vdW-DF-C09 run on Ti-Nb-Co-Al compound TiNbCo₃Al₃ [#166], Mn at the Co position, 1 of 12 replaced finished: D(E) averaged from about 0.4 eV below to about 0.4 eV above EF = 0.756 states/eV per atom, spin polarization near EF = -4.85 %, largest atomic spin magnetic moment = 2.214 μ_B